First-principles data

ordered PtAl₀.₂₅Ga₀.₇₅Ge in P4̄3m, +2% axial strain in the [001] direction
functional: vdW-DF2
volume: 20.6 Å³/atom

NaLa2AgTe4 in P2/m
functional: MACE-MPA-0 (machine-learned potential)
volume: 33.6 Å³/atom

CuPdAu₇ in P312
functional: EAM (force field)
volume: 16.2 Å³/atom

AlGaO₃ in Cmc2₁
functional: SevenNet-l3i5+D3(BJ) (machine-learned potential)
volume: 10.1 Å³/atom